Simulation summary

crystal, case, functional, remark, "log10 of the rate of crossing the barrier in s⁻¹ (from the gas at 1 Torr, per free site, 25 °C)", "log10 of the rate of crossing the barrier in s⁻¹ (from the gas at 1 Torr, per free site, 250 °C)", "log10 of the rate of crossing the barrier in s⁻¹ (from the gas at 1 Torr, per free site, 600 °C)"
amorphous SiO2 with 4.1 F per nm², "etch step (*O)SiF3 + Cl(g) → *O• + SiClF3(g) (Cl• breaking the last Si-O back bond, from the Si side; once the site has reacted with 2 HF), at a site where one Si atom starts bonded to F at 1.56, F at 1.57, F at 1.57, O at 1.60 Å, 1.45 nm² cell", transition-state theory on HSE06-D3(BJ)//r²SCAN+rVV10 with a ωB97M-V cluster correction, "r2SCAN+rVV10 missed its lab check on barriers; one patch of a glass that a learned potential made; one site of one small amorphous model; semilocal DFT tends to lower or remove radicals' barriers; the products lie above the transition state; the surface is metastable, as it has a lower form; without the halogen atom's spin-orbit coupling", -20.1, -9.8, -4.2